Calculated properties

formula & space group & system & experiment & functional & remark & result \\
\hline
TiAl2PbO6 & I-42m & under 10 GPa pressure & - & MACE-MPA-0 (machine-learned potential) & - & volume 9.9 Å^3/atom \\
NbCr3Ta2C6 & Pmmm & ε_[010] = +1.5%, uniaxial & - & LDA & - & calculated E_gap 0.00 eV \\
NiCoFeMn & Pmm2 & +0.8% isotropic strain within the (001) plane & - & GGA-PBEsol & - & volume 10.5 Å^3/atom \\
MoTiS5 & Pmn21 & under 3 GPa pressure & - & GFN1-xTB (tight binding) & - & volume 19.8 Å^3/atom \\
Nb2O5 & Pbam & - & Nb2O5 (phase not stated): band gap = 3.4 eV (approximate) & PBE0@PBE & - & calculated E_gap 5.06 eV \\
MnCu7Bi4 & Amm2 & - & - & SevenNet-l3i5 (machine-learned potential) & doubtful: it relaxed to a cell whose proportions differ from the given one's by over 8% & ΔEf 0.12 eV/atom \\
ZrSiO4 & Cmmm & - & - & HSE03 & - & calculated Eg (direct) 2.799 eV \\
ordered BaTi0.5Zr0.5O3 & P4/mmm & - & - & GGA-PBEsol & - & B0 169 GPa \\
V2CSi & R-3m & - & - & PET-OMAD-S (machine-learned potential) & - & ΔEf -0.57 eV/atom \\
LiC & Immm & -2.25% biaxial strain in the (100) plane, other dimensions held & - & GGA-PBE & - & harmonic average of the effective mass of holes over crystal directions 1.774 m_0; total energy per atom referenced to zero strain 5.821 meV atom⁻¹; half-trace of the in-plane stress tensor (compression negative) -3.451 GPa \\
ordered Zn0.5Cd0.5Se0.5Te0.5 & Pmm2 & ε_[010] = -2%, uniaxial & - & PET-OMat-S (machine-learned potential) & - & volume 29.4 Å^3/atom \\
ordered SnS0.25Se0.75 & Imma & - & - & GGA-PBEsol & - & volume 25.5 Å^3/atom \\
fluorite-type NiSi2 & - & under 4 GPa pressure & - & GFN1-xTB (tight binding) & without LO-TO splitting & highest phonon wavenumber at q = 0 (without LO–TO splitting) 218 cm-1 \\
ordered Hg0.25Zn0.75S0.5Se0.5 & Cm & ε_[100] = +0.75%, uniaxial & - & MACE-MPA-0 (machine-learned potential) & - & total energy per atom referenced to zero strain 0.310 meV atom⁻¹; applied uniaxial stress (σ > 0 for tension) 0.564 GPa \\
ordered W0.5Mo0.5C & Pmm2 & - & - & GGA-PBEsol & - & ΔEf -0.23 eV/atom \\
tetragonal PbTiO3 & P4mm & +3% biaxial strain in the (110) plane, other dimensions held & - & GW (G0W0@LDA) & - & calculated E_gap 3.28 eV \\
CdSiAs2 & I-42d & on the lattice of ZnSiAs2 & - & GGA-PBEsol & - & lowest zone-center optical phonon frequency (negative if imaginary) 14.73 cm-1 \\
rutile TiO2 & P42/mnm & +1.2% isotropic strain within the (100) plane & unstrained TiO2 (rutile, P42/mnm): highest zone-centre phonon = 826 cm⁻¹ (single crystal, B2g mode) & GGA-PBEsol & without LO-TO splitting & highest phonon wavenumber at q = 0 (without LO–TO splitting) 785 cm-1 \\
LiNbO3-type SnMnO3 & - & - & - & r²SCAN & not the ground state & largest on-site spin moment 4.519 μ_B \\
ordered SnS1.5Se0.5 & P3m1 & under 1.5 GPa pressure & - & PBE+D3(BJ) & - & volume 22.3 Å^3/atom \\
ordered NbW0.5Mo0.5S4 & Pmm2 & +1% isotropic strain within the (010) plane & - & rev-vdW-DF2 & - & electronic density of states near the Fermi level (within about 0.4 eV) 0.394 states/eV per atom; total energy per atom referenced to zero strain 2.911 meV atom⁻¹; half-trace of the in-plane stress tensor (compression negative) 2.541 GPa \\
AlYO3 & Imma & - & - & LAK & - & calculated E_gap 5.14 eV \\
rock-salt TiN & Fm-3m & +0.75% biaxial strain in the (001) plane & - & MEAM (force field) & - & lowest zone-center optical phonon frequency (negative if imaginary) 453.1 cm-1 \\
AlCoMnNb & F-43m & under biaxial strain of -1.5% in the (001) plane, other dimensions fixed & - & LDA & - & lowest zone-center optical phonon frequency (negative if imaginary) 245.2 cm-1 \\
AlIn2P2Sb & Imm2 & -0.75% isotropic strain within the (100) plane & - & PET-OMAD-S (machine-learned potential) & - & total energy per atom referenced to zero strain 0.966 meV atom⁻¹; half-trace of the in-plane stress tensor (compression negative) -0.805 GPa \\
Sn2Cu2AuAg3 & Pm & under biaxial strain of +3% in the (010) plane, other dimensions fixed & - & GGA-PBEsol & - & calculated E_gap 0.00 eV \\
InBNP & Cm & - & - & PBE+D3(BJ) & - & ΔEf 0.28 eV/atom \\
ordered Zn0.5Hg0.5Se0.5Te0.5 & P3m1 & - & - & Stillinger-Weber (force field) & - & volume 27.7 Å^3/atom \\
ordered HgSe0.5Te0.5 & P3m1 & in the unit cell of Cd2SeTe & - & PET-OMat-S (machine-learned potential) & - & G_Hill 12.63 GPa; Young's modulus (Voigt–Reuss–Hill average) 34.37 GPa; elastic stiffness constant C11 59.47 GPa; elastic stiffness constant C12 35.86 GPa; elastic stiffness constant C13 27.58 GPa; elastic stiffness constant C33 68.28 GPa \\
GeSSe & Pc & - & - & GLLB-SC & - & harmonic average of the effective mass of holes over crystal directions 0.609 m_0 \\
NbBiTe4 & P21/m & - & - & r2SCAN+D3(BJ) & - & volume 30.0 Å^3/atom \\
ordered Hf0.5Ti0.5O2 & P-4m2 & - & Hf0.5Ti0.5O2 (orthorhombic, Pbcn): optical gap = 3.42 eV (nanostructure, nanocrystalline sputtered film, allowed indirect transition, optical transmission) & r2SCAN0 & - & calculated E_gap 4.98 eV \\